{"formula": "NF₃ on H-terminated Si(110), all top-layer Si dangling bonds capped by H", "case": "0.80 intact molecules per nm²", "xc": "r²SCAN+rVV10", "remark": "not checked against measurements; at best metastable, as a reacted form is lower in r2SCAN+rVV10", "adsorbate binding energy E_b (more negative = stronger binding) [eV]": -0.15}
{"formula": "HCHO adsorbed on the (110) face of molybdenum with an existing adlayer of 2.3 acac/nm²", "case": "1.75 nm² cell, acac: acetylacetonate", "xc": "optB88-vdW//rev-vdW-DF2", "remark": "the same calculation in rev-vdW-DF2 missed its lab check on clean surfaces; the layer has a lower arrangement that the search missed", "adsorption energy ΔE_ads (exothermic negative) [eV]": -1.79}